Calculated properties

According to r2SCAN, tetragonal Cr3Ni12Zn in P4/mmm has a spin polarisation of the current, negative for the minority spin of 9 %, a lowest plasma frequency of any direction of 1.69 eV, a highest plasma frequency of any direction of 3.31 eV, a resistivity times mean free path of 14.7 10⁻¹⁶ Ω m², a resistivity times mean free path, along the best axis of 11.0 10⁻¹⁶ Ω m² and a resistivity times mean free path, along the worst axis of 45.8 10⁻¹⁶ Ω m².
At the r2SCAN level, Lu2FeAl3 in R-3m shows a spin polarisation of the current, negative for the minority spin of 34 %, a lowest plasma frequency of any direction of 4.22 eV, a highest plasma frequency of any direction of 4.57 eV, a resistivity times mean free path of 12.7 10⁻¹⁶ Ω m², a resistivity times mean free path, along the best axis of 10.4 10⁻¹⁶ Ω m² and a resistivity times mean free path, along the worst axis of 14.2 10⁻¹⁶ Ω m².
At the r2SCAN level, ScNi2Ga in P63/mmc shows a spin polarisation of the current, negative for the minority spin of 0.00 %, a lowest plasma frequency of any direction of 3.98 eV, a highest plasma frequency of any direction of 5.24 eV, a resistivity times mean free path of 9.4 10⁻¹⁶ Ω m², a resistivity times mean free path, along the best axis of 8.2 10⁻¹⁶ Ω m² and a resistivity times mean free path, along the worst axis of 13.5 10⁻¹⁶ Ω m².
At the r2SCAN level, tetragonal CoNi12Ge3 in P4/mmm shows a spin polarisation of the current, negative for the minority spin of 36 %, a lowest plasma frequency of any direction of 1.64 eV, a highest plasma frequency of any direction of 2.49 eV, a resistivity times mean free path of 22.6 10⁻¹⁶ Ω m², a resistivity times mean free path, along the best axis of 19.0 10⁻¹⁶ Ω m² and a resistivity times mean free path, along the worst axis of 36.5 10⁻¹⁶ Ω m².
According to r2SCAN, Ni2Ge in Pnma has a spin polarisation of the current, negative for the minority spin of 0.00 %, a lowest plasma frequency of any direction of 3.96 eV, a highest plasma frequency of any direction of 4.27 eV, a resistivity times mean free path of 12.2 10⁻¹⁶ Ω m², a resistivity times mean free path, along the best axis of 11.2 10⁻¹⁶ Ω m² and a resistivity times mean free path, along the worst axis of 13.9 10⁻¹⁶ Ω m².
At the r2SCAN level, Fe3Al8 in C2/c shows a spin polarisation of the current, negative for the minority spin of 0.00 %, a lowest plasma frequency of any direction of 1.18 eV, a highest plasma frequency of any direction of 1.66 eV, a resistivity times mean free path of 57.0 10⁻¹⁶ Ω m², a resistivity times mean free path, along the best axis of 45.5 10⁻¹⁶ Ω m² and a resistivity times mean free path, along the worst axis of 78.8 10⁻¹⁶ Ω m².
At the r2SCAN level, rhombohedral U2ScNi9 in R3m shows a spin polarisation of the current, negative for the minority spin of -44 %, a lowest plasma frequency of any direction of 1.62 eV, a highest plasma frequency of any direction of 2.18 eV, a resistivity times mean free path of 27.5 10⁻¹⁶ Ω m², a resistivity times mean free path, along the best axis of 22.1 10⁻¹⁶ Ω m² and a resistivity times mean free path, along the worst axis of 31.4 10⁻¹⁶ Ω m².
At the r2SCAN level, CaNi2Al in P63/mmc shows a spin polarisation of the current, negative for the minority spin of 0.00 %, a lowest plasma frequency of any direction of 3.26 eV, a highest plasma frequency of any direction of 6.32 eV, a resistivity times mean free path of 10.0 10⁻¹⁶ Ω m², a resistivity times mean free path, along the best axis of 7.7 10⁻¹⁶ Ω m² and a resistivity times mean free path, along the worst axis of 24.8 10⁻¹⁶ Ω m².
According to r2SCAN, tetragonal Fe3Co4Ge in P4/mmm has a spin polarisation of the current, negative for the minority spin of 89 %, a lowest plasma frequency of any direction of 5.45 eV, a highest plasma frequency of any direction of 5.49 eV, a resistivity times mean free path of 13.9 10⁻¹⁶ Ω m², a resistivity times mean free path, along the best axis of 13.9 10⁻¹⁶ Ω m² and a resistivity times mean free path, along the worst axis of 14.0 10⁻¹⁶ Ω m².
According to r2SCAN, Ni4Si in I4/m has a spin polarisation of the current, negative for the minority spin of 0.00 %, a lowest plasma frequency of any direction of 4.14 eV, a highest plasma frequency of any direction of 4.65 eV, a resistivity times mean free path of 8.2 10⁻¹⁶ Ω m², a resistivity times mean free path, along the best axis of 7.8 10⁻¹⁶ Ω m² and a resistivity times mean free path, along the worst axis of 8.8 10⁻¹⁶ Ω m².
At the r2SCAN level, L12 Ni3Si shows a spin polarisation of the current, negative for the minority spin of 0.00 %, a lowest plasma frequency of any direction of 1.97 eV, a highest plasma frequency of any direction of 1.97 eV, a resistivity times mean free path of 24.0 10⁻¹⁶ Ω m², a resistivity times mean free path, along the best axis of 24.0 10⁻¹⁶ Ω m² and a resistivity times mean free path, along the worst axis of 24.0 10⁻¹⁶ Ω m².
At the r2SCAN level, Zr2W3Si4 in Pnma shows a spin polarisation of the current, negative for the minority spin of 0.00 %, a lowest plasma frequency of any direction of 1.91 eV, a highest plasma frequency of any direction of 3.24 eV, a resistivity times mean free path of 22.8 10⁻¹⁶ Ω m², a resistivity times mean free path, along the best axis of 14.9 10⁻¹⁶ Ω m² and a resistivity times mean free path, along the worst axis of 40.2 10⁻¹⁶ Ω m².
At the r2SCAN level, La3Cu4 in Immm shows a spin polarisation of the current, negative for the minority spin of -19 %, a lowest plasma frequency of any direction of 2.71 eV, a highest plasma frequency of any direction of 3.83 eV, a resistivity times mean free path of 18.4 10⁻¹⁶ Ω m², a resistivity times mean free path, along the best axis of 14.1 10⁻¹⁶ Ω m² and a resistivity times mean free path, along the worst axis of 23.1 10⁻¹⁶ Ω m².
At the r2SCAN level, HfCrAl6 in P4/mmm shows a spin polarisation of the current, negative for the minority spin of 0.00 %, a lowest plasma frequency of any direction of 2.24 eV, a highest plasma frequency of any direction of 4.19 eV, a resistivity times mean free path of 19.9 10⁻¹⁶ Ω m², a resistivity times mean free path, along the best axis of 15.8 10⁻¹⁶ Ω m² and a resistivity times mean free path, along the worst axis of 42.2 10⁻¹⁶ Ω m².
At the r2SCAN level, cubic PdAl2 in Fm-3m shows a spin polarisation of the current, negative for the minority spin of 0.00 %, a lowest plasma frequency of any direction of 8.55 eV, a highest plasma frequency of any direction of 8.55 eV, a resistivity times mean free path of 7.9 10⁻¹⁶ Ω m², a resistivity times mean free path, along the best axis of 7.9 10⁻¹⁶ Ω m² and a resistivity times mean free path, along the worst axis of 7.9 10⁻¹⁶ Ω m².
At the r2SCAN level, trigonal FeCo6Al5 in P-3m1 shows a spin polarisation of the current, negative for the minority spin of 0.00 %, a lowest plasma frequency of any direction of 0.40 eV, a highest plasma frequency of any direction of 3.65 eV, a resistivity times mean free path of 21.2 10⁻¹⁶ Ω m², a resistivity times mean free path, along the best axis of 14.3 10⁻¹⁶ Ω m² and a resistivity times mean free path, along the worst axis of 513.7 10⁻¹⁶ Ω m².